| Formula | Symmetry | System | Theory | Result | observed |
|---|---|---|---|---|---|
| NaSiO(AsO4) | C2/c | - | DFT (r2SCAN) | net magnetic moment μ 0.00 μ_B/atom | - |
| CdGaBO4 | #82 | - | DFT (r2SCAN) | ΔEf -1.93 eV atom⁻¹ | - |
| Ti2VIr | #225 | - | DFT-PBE | volume per atom 15.0 Å^3/atom | - |
| AgCuO2 | #53 | - | DFT-PBE | mass density 6.49 g/cm³; energy above the convex hull of competing phases 25 meV atom⁻¹; cohesive energy (E_coh) 3.41 eV atom⁻¹; electronic DOS g(EF) 0.52 per eV per atom | - |
| CsTaO2Cl2 | #189 | - | PET-OMAD, Reuss's bound at 300 K (on a structure that the potential relaxed and DFT didn't) | bulk modulus in the Reuss approximation at 300 K computed with a machine-learned force field 20 GPa | - |
| CuBe2 | Fd-3m | - | DFT (r2SCAN) | volume per atom 8.8 Å^3/atom | - |
| TiVN2 | I41/amd | no spin | DFT (r2SCAN) | volume per atom 9.1 Å^3/atom | - |
| Na3Mo4O12 | #123 | - | DFT (r2SCAN) | ΔEf -2.17 eV atom⁻¹ | - |
| LiNiFeCl6 | #34 | - | a study of an altermagnet's splitting in HSE06 (with r²SCAN+U's k-mesh correction) | average altermagnetic spin splitting (HSE06) 0.033 eV | - |
| K2CuMnF6 | Fmmm | - | r²SCAN+U | ΔEf -2.72 eV atom⁻¹ | - |
| KReBr4Cl2 | #15 | - | DFT (r2SCAN) | mass density 4.35 g/cm³; energy above the convex hull of competing phases 15 meV atom⁻¹; cohesive energy (E_coh) 2.98 eV atom⁻¹; electronic DOS g(EF) 0.35 per eV per atom | - |
| KNa2Zn3Sb3 | #8 | - | HSEsol | ΔEf -0.36 eV atom⁻¹ | - |
| CsKP3 | #69 | - | LAK | volume per atom 31.5 Å^3/atom | - |
| ZrV4C4 | I4/m | - | DFT-PBEsol | ΔEf -0.61 eV atom⁻¹ | - |
| TlAuS2 | #74 | - | DFT (r2SCAN) | ΔEf -0.20 eV atom⁻¹ | - |
| Ni2Mn2FeF10 | #136 | - | r²SCAN+U | maximum altermagnetic spin splitting 0.22 eV; average altermagnetic (AM) splitting of opposite-spin bands 0.055 eV; energy by which the lowest altermagnetic ordering is favored over its best non-AM competitor 4.6 meV per magnetic atom | - |
| Hf2NiZn | Fm-3m | - | DFT (r2SCAN) | maximum on-site magnetic moment 0.70 Bohr magnetons; spontaneous magnetization 0.30 T; abs(P(EF)) 8 %; energy advantage of parallel spin alignment over the best alternative arrangement 57 meV per magnetic atom | - |
| Fe9N8 | #160 | - | DFT (r2SCAN) | mass density 5.52 g/cm³; cohesive energy (E_coh) 4.77 eV atom⁻¹ | - |
| europium orthosilicate | #164 | - | r²SCAN+U, with Eu²⁺ and U = 5 eV | lowest empty 4f level in r2SCAN+U 12.2 eV; highest filled 4f level in r2SCAN+U 2.7 eV | - |
| ScZnAl | #63 | - | DFT (r2SCAN) | net magnetic moment μ 0.00 μ_B/atom | - |
| K2Mn3S4 | #49 | - | r²SCAN+rVV10 | mass density 2.90 g/cm³; energy above the convex hull of competing phases 178 meV atom⁻¹; cohesive energy (E_coh) 3.85 eV atom⁻¹; electronic DOS g(EF) 0.44 per eV per atom | K2Mn3S4 (orthorhombic): density = 2.85 g/cm³ (single crystal, pycnometry) |
| NaAgBi2Te4 | Imma | - | r²SCAN+rVV10 | ΔEf -0.40 eV atom⁻¹ | - |
| Li2Mn2O5 | #5 | - | r²SCAN+U | volume per atom 9.0 Å^3/atom | - |
| Na2Au2Sn | #43 | - | DFT (r2SCAN) | volume per atom 24.3 Å^3/atom | - |
| K5As2O4(N3)3 | P1 | gap: HSE06, wavelength: 589, thickness: 500 | r²SCAN+rVV10 with independent particles and HSE06's gap, at long wavelengths | independent-particle refractive index in the long-wavelength limit 1.74; static birefringence Δn (IPA) 0.496 | - |
| cubic silver oxide | - | - | DFT-PBE | modulus of elasticity in shear 2 GPa; modulus of elasticity 4 GPa | - |
| FeThI5Br | #1 | - | r²SCAN+U | volume per atom 43.8 Å^3/atom | - |
| KCaAs | F-43m | - | r²SCAN+rVV10 | volume per atom 32.5 Å^3/atom | - |
| Ti3Nb5 | #229 | - | DFT-PBE | modulus of elasticity in shear 21 GPa; modulus of elasticity 61 GPa | - |
| CsTh2Se6 | #71 | - | r²SCAN+rVV10 | volume per atom 30.6 Å^3/atom | - |
| lithium metaphosphate | #122 | - | hybrid DFT (HSE06) | ΔEf -2.35 eV atom⁻¹ | LiPO3 (monoclinic, P2/c): formation enthalpy = -1254.8 kJ/mol (298 K) |
| Ru2As | #62 | compare: mixture | LDA against the same mixture | energy above the competing phase assemblage in the local-density approximation 133 meV atom⁻¹ | - |